1. AlO$_{6}$Sm$_{3}$ in Cmc2$_{1}$, no. 36: r2SCAN+rVV10 volume per atom 14 Å³/atom
2. CaGaO$_{5}$ScSr in Cm, no. 8: HSEsol volume per atom 13 Å³/atom
3. Cu9O10 in P-1: r2SCAN+U+rVV10 volume per atom 10 Å³/atom
4. LaPdRhSi$_{2}$ in I$\bar{4}$m2, no. 119: DFT-r2SCAN volume per atom 18 Å³/atom
5. AcN$_{3}$Zr$_{2}$ in P$\bar{3}$m1, no. 164: DFT-r2SCAN volume per atom 14 Å³/atom
6. Hf$_{2}$PbS$_{4}$Se$_{2}$Sn in P2$_{1}$/c, no. 14: r2SCAN+rVV10 volume per atom 24 Å³/atom
7. Mg$_{7}$Mo$_{8}$O$_{32}$ in C2, no. 5: r2SCAN+U volume per atom 14 Å³/atom
8. Ba7Ca8Cu(O2)16 in P1: PBE0 volume per atom 15 Å³/atom